Crystal; Space group; Theory; Result
TiMnAl2; P4/mmm; r²SCAN; "Ti 3d contribution to N(EF) in states per eV per Ti atom 0.93; Mn 3d contribution to N(EF) in states per eV per Mn atom 0.78; Al 3p contribution to N(EF) in states per eV per Al atom 0.19"
Y4Ru3Ag; P4/mmm; r²SCAN; "Y 4d contribution to N(EF) in states per eV per Y atom 0.38; Ru 4d contribution to N(EF) in states per eV per Ru atom 0.42; Ag 4d contribution to N(EF) in states per eV per Ag atom 0.048"
RaNiH4; Cmcm; r²SCAN; "Ra 6d contribution to N(EF) in states per eV per Ra atom 0.034; Ni 3d contribution to N(EF) in states per eV per Ni atom 0.091; H 1s contribution to N(EF) in states per eV per H atom 0.014"
W9C4; R32; r²SCAN; "W 5d contribution to N(EF) in states per eV per W atom 0.51; C 2p contribution to N(EF) in states per eV per C atom 0.060"